First-principles data

With HSE06 on r²SCAN+rVV10 geometries, we obtain for a freestanding (100)-oriented cubic fluorite CeO2 (Fm-3m) film 7 cation layers thick (bare) (remark: this method missed its lab check; the k-mesh can miss a band edge) a mean bulk-based ionization potential (IP) of the top and bottom surfaces of 8.30 eV.

Calculations on a free-standing (011) film of 8 cation layers cut from monoclinic (P21/c) HfO2 (at -3% biaxial strain, bare) with HSE06 on r²SCAN+rVV10 geometries (remark: this method missed its lab check; the k-mesh can miss a band edge) yield a mean bulk-based ionization potential (IP) of the top and bottom surfaces of 8.38 eV.

With r²SCAN+rVV10, we obtain for an unsupported (210) nanosheet comprising 3 cationic layers of antipolar Pbca-ZrO2 (indexed on a 10.1 × 5.3 × 5.1 Å cell, bare) (remark: not checked against measurements; it may have no barrier to the lower form; only metastable; the k-mesh can miss a band edge) an ionization energy of the surface with the higher vacuum level of 5.68 eV, an ionization energy of the surface with the lower vacuum level of 5.43 eV, a higher-vacuum-level-side electron affinity of 2.15 eV, a lower-vacuum-level-side electron affinity of 1.89 eV and a calculated band gap Eg (counting any surface states) of 3.5 eV.

Calculations on a free-standing (001) slab of polar orthorhombic (Pca21) Hf0.5Zr0.5O2 with 2 cation layers (polar axis c, Hf and Zr in alternate planes, 1×2 cell, with 1 × (O²⁻ added on the positive face and O²⁻ taken off on the negative face) per 53 Å² cell, faces named by its polarization as cut) with r²SCAN+rVV10 (remark: not checked against measurements; the film left that phase as it relaxed, and what it became depends on the search; the k-mesh can miss a band edge) yield an ionization potential (IP) on the positive-polarization side of 8.30 eV, an ionization potential of the negatively polarized surface of 8.30 eV, a P+ surface electron affinity of 3.96 eV, a depth of the conduction band minimum below the vacuum level of the negative polar face of 3.96 eV and a calculated band gap Eg (counting any surface states) of 4.3 eV.

Calculations on an unsupported 4-cation-layer slab model of the rutile (P42/mnm) TiO2 (110) surface (2×1 cell, with 2 HCl taken up on each face per 38 Å² cell) with one-shot HSE06 on r²SCAN+rVV10 orbitals and geometries (remark: not checked against measurements; sensitive to the arrangement of H; the k-mesh can miss a band edge) yield a mean ionization potential (IP) of the top and bottom surfaces of 8.27 eV.

With one-shot HSE06 on r²SCAN+rVV10 orbitals and geometries, we obtain for an isolated slab of 6 cation layers cleaved from bulk α-Ga2O3 (corundum, R-3c) along the (10-10) plane (indexed on a 5.0 × 5.0 × 13.4 Å cell, bare) (remark: not checked against measurements; the k-mesh can miss a band edge) a mean ionization potential (IP) of the top and bottom surfaces of 8.17 eV, an electron affinity averaged over both surfaces of 4.36 eV and a calculated band gap Eg (counting any surface states) of 3.8 eV.